DFT results

r²SCAN+rVV10 predicts that a loss peak (mostly the bend of OH bonded to two Hf) in the infrared difference spectrum (after less before, reacting groups only, field normal to the surface, 20 cm-1 line width) of the step N-H* + MoO2Cl2 → N-MoO2Cl* + HCl on aminated m-HfO<sub>2</sub>(001) carrying 3.8 μ2-NH<sub>2</sub> and 3.8 μ2-OH per nm² (1.1 nm² supercell) (remark: not checked against measurements; the product may have lower forms) has a per-cell reduction in infrared intensity I<sub>IR</sub>, from peak height as a single-line equivalent of 1.0 km/mol.

r²SCAN+rVV10 gives a loss peak (mostly the antisymmetric deformation of CH3 bonded to Ru and Si) in the infrared difference spectrum (after less before, reacting groups only, field normal to the surface, 20 cm-1 line width) of the step Cl* + SiMe3* → SiMe3Cl (earlier: SiMe3Cl dissociates at its bond to Cl) on Ru(0001) (clean) (1.0 nm² supercell) (remark: not checked against measurements; the product may have lower forms) a per-cell reduction in infrared intensity I<sub>IR</sub>, from peak height as a single-line equivalent of 1.6 km/mol.

r²SCAN+rVV10 gives a loss peak (mostly the bend of NH bonded to two Si) in the infrared difference spectrum (after less before, reacting groups only, field normal to the surface, 20 cm-1 line width) of the step Mo(CO)6 → Mo(CO)5* + CO on β-Si<sub>3</sub>N<sub>4</sub>(0001) with NH<sub>2</sub> and NH coverages of 6.0 and 6.0 nm⁻² (1.5 nm² supercell) (remark: not checked against measurements; the product may have lower forms) a per-cell reduction in infrared intensity I<sub>IR</sub>, from peak height as a single-line equivalent of 25 km/mol.

r²SCAN+rVV10 predicts that a loss peak (mostly the bend of OH bonded to Hf and Si) in the infrared difference spectrum (after less before, reacting groups only, field normal to the surface, 20 cm-1 line width) of the step O-HfCl3* + iPrOH → O-HfCl2(OiPr)* + HCl (earlier: HfCl4 binds at O-H and loses Cl as HCl) on α-cristobalite SiO2(101) with 4.9 single silanols per nm² (1.6 nm² cell) (remark: not checked against measurements; the product may have lower forms) has a per-cell reduction in infrared intensity I<sub>IR</sub>, from peak height as a single-line equivalent of 110 km/mol.

r²SCAN+rVV10 gives a loss peak (mostly the scissor of NH2 bonded to Si) in the infrared difference spectrum (after less before, reacting groups only, field normal to the surface, 20 cm-1 line width) of the step N-H* + Hf(NEtMe)4 → N-Hf(NEtMe)3* + HNEtMe on fully passivated Si(100)-2×1 with one NH<sub>2</sub> on each dimer atom along one side of the row and one H on each along the other (1.2 nm² supercell) (remark: not checked against measurements; the product may have lower forms) a per-cell reduction in infrared intensity I<sub>IR</sub>, from peak height as a single-line equivalent of 18 km/mol.

r²SCAN+rVV10 predicts that a loss peak (mostly the bend of OH bonded to Ga and In) in the infrared difference spectrum (after less before, reacting groups only, field normal to the surface, 20 cm-1 line width) of the step O-AlCl2* + H2O → O-AlCl(OH)* + HCl (earlier: AlCl3 monomer binds at O-H and loses Cl as HCl) on InGaZnO<sub>4</sub> (amorphous, surface OH: 6.9 nm⁻²) (1.2 nm² supercell) (remark: not checked against measurements; one small patch, and a learned potential made the glass; noisy force constants; the product may have lower forms) has a per-cell reduction in infrared intensity I<sub>IR</sub>, from peak height as a single-line equivalent of 5.6 km/mol.

r²SCAN+rVV10 gives a loss peak (mostly the rock of CH3 bonded to N) in the infrared difference spectrum (after less before, reacting groups only, field normal to the surface, 20 cm-1 line width) of the step NMe2* → MeN=CH2* + H* (earlier: NMe2 is adsorbed alone) on Mo(110) (clean) (1.1 nm² supercell) (remark: not checked against measurements; the product may have lower forms) a per-cell reduction in infrared intensity I<sub>IR</sub>, from peak height as a single-line equivalent of 5.9 km/mol.

r²SCAN+rVV10 gives a loss peak (mostly the O-H stretch of OH bonded to three Y) in the infrared difference spectrum (after less before, reacting groups only, field normal to the surface, 20 cm-1 line width) of the step O-H* + MoO2Cl2 → O-MoO2Cl* + HCl on hydroxylated bixbyite Y2O3(111), with 3.1 bridging OH per nm² (1.9 nm² cell) (remark: not checked against measurements; the product may have lower forms) a per-cell reduction in infrared intensity I<sub>IR</sub>, from peak height as a single-line equivalent of 11 km/mol.